initially unpassivated niobium (110) surface with fluorine adsorbed to an areal density of 6.5 atoms/nm², 0.92 nm² surface cell; r2SCAN+rVV10 (remark: this method missed its lab check on level shifts); work function 4.50 eV; work function change relative to the unmodified surface -0.19 eV
initially bare NbN(100) after substitution of 2.6 N per nm², each by 3 Cl, 0.78 nm² surface cell; RPBE//r2SCAN+rVV10; work function 5.71 eV; work function change relative to the unmodified surface 2.71 eV
Al3Zr [I4/mmm], free-standing 0.56 nm diameter [110] nanowire, D023 structure, 8 atoms per repeat, as Al6Zr2; PBEsol on rescaled r2SCAN geometries (remark: this method missed its lab check on elements' work functions; partly reconstructed from the ideal cut); work function 3.60 eV
platinum dialuminide [Fm-3m], free-standing [110] NW (diameter 1.05 nm), modeled as a periodic Al$_{14}$Pt$_7$ cell of 21 atoms; PBEsol on rescaled r2SCAN geometries (remark: this method missed its lab check on elements' work functions; partly reconstructed from the ideal cut); work function 4.28 eV